orthorhombic CoNi (001) [#62], 9.9 Å thin film
functional: PET-OMat-S (machine-learned potential)
surface energy: 2.6 J/m2

Ra2Si [Fm-3m], (311) surface, 9.7 Å film
functional: HSE12s
density of states within about 0.2 eV of the Fermi level: 0.771 states/eV per atom

orthorhombic Rb2RhCo2S4 (110) [#69], 7.4 Å thin film
functional: r²SCAN
largest spin moment on one atom: 1.755 μB

hexagonal Ca2Mg3Ag [#194], Hg_Ag center, substitution level 1/6
functional: GGA-PBEsol
substitution energy: -0.6 eV

cubic Cs2MnCl6 (110) [#225], 7.2 Å thin film
functional: r²SCAN
electron affinity: 5.4 eV

MoPd2 [I4/mmm], Cu substituting for Pd, 1 in 18
functional: HSE
density of states within about 0.4 eV of the Fermi level: 0.557 states/eV per atom

hexagonal TiNiC [#189], Si_C center (next to 3 Ni and 6 Ti), substitution level 1/9
functional: SOGGA
substitution energy: 0.3 eV

tetragonal Mg2HgZnTe4 [#115], Ga_Hg center, substitution level 1/4
functional: r2SCAN0
calculated widest gap near the Fermi level: 1.588 eV
calculated gap between filled and empty levels: 0.000 eV